Formula, Symmetry, System, Functional, Remark, Result
trigonal RhCo2Ni(11-20), #156, 7.7 Å thin film, DFT-PBEsol, -, workfunction 4.56 eV
1T-zirconium(IV) telluride, #164, "Y incorporated on the Zr sublattice (Y_Zr), 1 out of 9", rSCAN, -, "near-Fermi-level density of states (DOS, window half-width ≈ 0.4 eV) 0.216 states/eV per atom"
CeC3O6H3, R3m, "neutral C interstitial, 26-atom cell, from the pure elements", DFT (r2SCAN), doubtful: it includes the strain energy of another functional's geometry, defect formation enthalpy ΔH_f 2.85 eV
Rb2NbF6, P-3m1, "O substituting for F, 8.33% O", hybrid DFT (HSE06), -, "near-Fermi-level density of states (DOS, window half-width ≈ 0.4 eV) 0.218 states/eV per atom"
L12-ordered CoPt3, -, "Bi incorporated on the Pt sublattice (Bi_Pt), 1 out of 24", DFT (LDA), doubtful: it includes the strain energy of another functional's geometry, substitution energy 1.22 eV
monoclinic Ba2ZnO2Cl2, #12, -, hybrid DFT (HSE06), -, cell length a 11.66 Å; unit-cell parameter b 4.170 Å; c 7.895 Å
CoNiCu2, P-6m2, "Zn substituting for Cu (next to 6 Cu and 6 Ni), 25% Zn", DFT (r2SCAN), -, "near-Fermi-level density of states (DOS, window half-width ≈ 0.4 eV) 0.634 states/eV per atom; spin polarization P close to the Fermi level -38.04 %; total spin moment per cell 4.316 Bohr magnetons; maximum spin magnetic moment on a single atom 1.964 Bohr magnetons"
ZnBi2MnO6, R3, -, DFT (r2SCAN), -, calculated widest DOS gap near the Fermi level E_F 1.429 eV; calculated HOMO-LUMO gap 1.429 eV
tetragonal Nb2VW, #123, "Zr incorporated on the vanadium sublattice (Zr_V), 1 out of 8", AM05, not the ground state; doubtful, "near-Fermi-level density of states (DOS, window half-width ≈ 0.4 eV) 1.230 states/eV per atom"
Heusler MnRu2Sb, -, "Sc incorporated on the Mn sublattice (Sc_Mn), 1 out of 8", DFT (r2SCAN), -, substitution energy -1.70 eV
rhombohedral Mg2Pb3S3Se2, #166, -, DFT-PBEsol, -, calculated E_gap 0.43 eV
rhombohedral LuCd8S9, #160, dopants on mutually distant sites, DFT-PBEsol, doubtful, binding energy E_b of the defect pair (negative for attraction) 0.312 eV
LaMn6Sn4Ge2, P6/mmm, "(10-11) surface, 4.1 Å film", DFT (LDA), -, workfunction 4.54 eV
monoclinic Ga3PAs2(100), #5, 17.8 Å thin film, MACE-MPA-0 (machine-learned potential), -, surface energy per unit area 0.65 J/m²
tetragonal Sc2CuGa2, #127, -, BEEF-vdW, -, "near-Fermi-level density of states (DOS, window half-width ≈ 0.4 eV) 0.667 states/eV per atom"
CaMg2Au2, P2/m, "Pd substituting for Au, 1 in 12", PET-OMat-S (machine-learned potential), -, substitution energy 0.09 eV
SiP (silicon monophosphide), -, "Ge incorporated on the Si sublattice (Ge_Si) in a sheet, 1 out of 32", DFT-PBEsol, -, ionization energy 6.01 eV
Cs3MnH5, I4/mcm, "Rb substituting for Cs (8-fold site), 1 in 12", hybrid DFT (HSE06), -, "cell length a 8.353 Å; c 12.62 Å; ⟨d_NN⟩ (dopant site, 8-fold coordination) 3.130 Å; volumetric strain based on volume per atom -1.151 %"
orthorhombic ZnSO4 (anhydrous zinc sulfate), #62, "As incorporated on the O sublattice (As_O) (site 2 of 3), As doping level: 3.12%", EV93, -, total spin moment per cell 1.006 Bohr magnetons; maximum spin magnetic moment on a single atom 0.429 Bohr magnetons
monoclinic Pb4Se3Te, #12, -, DFT (r2SCAN), -, calculated widest DOS gap near the Fermi level E_F 0.701 eV; calculated HOMO-LUMO gap 0.701 eV
orthorhombic FePd6Au5(010), #65, 11.9 Å thin film, DFT-PBEsol, -, calculated E_gap 0.00 eV
Ti2VCN2, I4mm, "neutral C vacancy, 30-atom cell, from the pure elements", DFT (r2SCAN), -, defect formation enthalpy ΔH_f 1.05 eV
hexagonal CaPt3PdB, #191, "neutral Pt-on-Pd antisite (Pt_Pd), 36-atom supercell, referenced to the pure elements", r2SCAN+SOC, -, defect formation enthalpy ΔH_f 0.01 eV
monoclinic TiTa2Si5Ge, #5, -, DFT (r2SCAN), -, "near-Fermi-level density of states (DOS, window half-width ≈ 0.4 eV) 0.257 states/eV per atom; mixing energy relative to TiTa2Ge6 and TiTa2Si6 in the C222 structure 9.165 meV atom⁻¹"
orthorhombic Zr6FeCo5(010), #65, 20.0 Å thin film, BEEF-vdW, doubtful: it includes the strain energy of another functional's geometry, surface energy per unit area 1.76 J/m²
trigonal InGa2N2As(11-20), #156, 5.3 Å thin film, DFT-PBEsol, -, surface energy per unit area 0.81 J/m²
Sc4Ag2InAl, R-3m, -, DFT-PBEsol, without LO-TO splitting, top zone-centre optical mode 273 cm-1
tetragonal Pb2CdSSe2, #107, "neutral interstitial Pb (Pb_i), 30-atom supercell, referenced to the pure elements", PET-OMat-S (machine-learned potential), -, defect formation enthalpy ΔH_f 2.46 eV
Sc6P2Te3S, P-1, "As substituting for P, 1 in 6", hybrid DFT (HSE06), -, substitution energy 0.34 eV
MnNi2Al3, -, "(110)-oriented film, thickness ≈ 8 Å, Ga substituted for the outermost Al", HSEsol, -, net magnetization 0.54 μB/atom
MgMn5O8, I-4m2, -, DFT (LDA), "not the ground state; doubtful: the moment doesn't fit the electron count, so bands are partly filled on this k-mesh", calculated HOMO-LUMO gap 0.000 eV
ScZr2In3, Cmmm, "(100) surface, 4.4 Å film", DFT-PBEsol, -, surface energy per unit area 1.36 J/m²